We ran r2SCAN on SeO3 (Pnna) and found that its total (electronic + ionic) dielectric constant is 14. We ran LDA on rhombohedral Lu2 Se1 Si1 (R-3m) and found that its average DOS within approximately ±0.2 eV of the Fermi level is 0.231 states/eV per atom and its Fermi-surface average of v_F is 5.099 10⁵ m/s.